At the one-shot HSE06 on r2SCAN+rVV10 orbitals and geometries level, the 6-cation-layer free-standing (001) slab of C2/m θ-Al2O3 (indexed on a 11.8 × 2.9 × 5.6 Å cell, 2×1 cell, with 1 H2O taken up on each face per 34 Å² cell) (remark: the same calculation in r2SCAN+rVV10 missed its lab check) shows a surface energy (mean of both faces, relative to the crystal and free H2O at 0 K) of 0.79 J/m² and an adsorption energy per H2O relative to the bare film (negative if favorable) of -3.326 eV.
According to r2SCAN on r2SCAN+rVV10 geometries, an unsupported 6-cation-layer (001) slab cleaved from ferroelectric o-Hf0.5Zr0.5O2 (Pca21) (polar axis c, Hf and Zr in alternate planes, with 2 H2O taken up on each face and 1 × (H⁺ taken off on the positive face and H⁺ added on the negative face) per 26 Å² cell) (remark: not checked against measurements) has a surface energy (mean of both faces, relative to the crystal and free H2O at 0 K) of -0.23 J/m², an excess energy over the bulk monoclinic (P21/c) polymorph and free H2O molecules at 0 K of -8.3 meV per cation and an energy of the parent bulk crystal relative to the bulk monoclinic (P21/c) phase of 55.3 meV per cation.
According to PBEsol on r2SCAN+rVV10 geometries, a free-standing (101) film of 5 cation layers cut from tetragonal (P42/nmc) ZrO2 (indexed on a 3.6 × 3.6 × 5.2 Å cell, with 1 × (O added as a peroxide) on each face per 45 Å² cell) (remark: not checked against measurements) has a surface energy (mean of both faces, relative to the crystal and free O2 at 0 K) of 1.14 J/m², an excess energy over the bulk monoclinic (P21/c) polymorph and free O2 molecules at 0 K of 401.8 meV per cation, an energy of the parent bulk crystal relative to the bulk monoclinic (P21/c) phase of 78.7 meV per cation, a ΔE per O added as peroxide (from bare film + O2, ΔE < 0 favourable) of -0.149 eV and an absolute vacuum-level difference between the two surfaces of 0.00 eV.
According to r2SCAN+rVV10//rev-vdW-DF2, the (102) Rh2Si surface (Pnma) (outer planes as cut: Rh/Rh/Si/Si at depths of 0.0/0.5/0.7/0.9 Å, axes: 5.5 × 3.9 × 7.4 Å) (remark: not checked against measurements) has a surface energy (at mid-range chemical potentials) of 2.48 J/m².
At the HSE06 on r2SCAN+rVV10 geometries level, a free-standing (010)-oriented film of polar orthorhombic HfO2 (Pmn21, 5 cation layers thick) (indexed on a 3.4 × 5.1 × 3.8 Å cell, bare) (remark: not checked against measurements) shows a surface energy (mean of both faces) of 1.42 J/m², a ΔE_tot w.r.t. the bulk P21/c phase of 591.5 meV per cation, an energy of the parent bulk crystal relative to the bulk monoclinic (P21/c) phase of 135.6 meV per cation and an absolute vacuum-level difference between the two surfaces of 0.71 eV.
According to LDA on rescaled PBEsol geometries, the (332) surface of TiN (Fm-3m) (unreconstructed, vicinal to N-ended (111), second lowest-energy edge termination in PBEsol at midway chemical potentials, whose least coordinated atom is N with 2 neighbours, with 0.33 more N atoms per period than the crystal and its terraces would have) (remark: not checked against measurements; may include a rearrangement that the flat terrace's cell can't make) has a surface energy (chemical potentials midway between the pure elements' limits) of 5.06 J/m².
At the LDA on r2SCAN+rVV10 geometries level, a free-standing (112)-oriented anatase TiO2 film (I41/amd, 6 cation layers thick) (with 1 NH3 taken up on each face per 29 Å² cell) (remark: not checked against measurements) shows a surface energy (mean of both faces, relative to the crystal and free NH3 at 0 K) of 0.19 J/m² and an adsorption energy per NH3 relative to the bare film (negative if favorable) of -1.634 eV.
At the DFT (PBEsol) level, the (112) CoSi2 surface (fluorite structure, unreconstructed, terrace ending in a whole Si-Co-Si layer, vicinal to (111), lowest-energy edge termination in PBEsol at midway chemical potentials, whose least coordinated atom is Si with 5 neighbours, with 1 more Si atom per period than the crystal and its terraces would have) (remark: not checked against measurements) shows a surface energy (chemical potentials midway between the pure elements' limits) of 2.04 J/m².
At the DFT (PBEsol) level, the (501) surface of NiAl (Pm-3m) (unreconstructed, vicinal to Al-ended (100), lowest-energy edge termination in PBEsol at midway chemical potentials, whose least coordinated atom is Al with 8 neighbours, with 0.5 fewer Al atoms per period than the crystal and its terraces would have) (remark: not checked against measurements) shows a surface energy (chemical potentials midway between the pure elements' limits) of 2.14 J/m².
At the rev-vdW-DF2 level, the (110) ZrSi2 surface (Cmcm) (outer planes as cut: Si/Si/Si/Si at depths of 0.0/0.7/1.1/1.8 Å, axes: 3.7 × 14.8 × 3.7 Å) (remark: not checked against measurements) shows a surface energy (at mid-range chemical potentials) of 1.91 J/m², a surface energy (Si-poor limit) of 1.97 J/m² and a surface energy (Si-rich limit) of 1.85 J/m².
According to optB88-vdW//rev-vdW-DF2, the (211) surface of PtAl2 (Fm-3m) (remark: not checked against measurements; the surface reconstructs far from this termination) has a surface energy of 1.49 J/m².
At the r2SCAN+rVV10 level, a freestanding GaN thin film with (110) surfaces and 10 cation layers derived from the Fm-3m rocksalt structure (bare) (remark: not checked against measurements; it may have no barrier to the lower form; only metastable) shows a surface energy (mean of both faces) of 2.36 J/m², an energy relative to bulk wurtzite (P63mc) of 1238.7 meV per cation, an E_rel with respect to the lowest minimum located for this film of 79 meV per cation and an absolute vacuum-level difference between the two surfaces of 0.00 eV.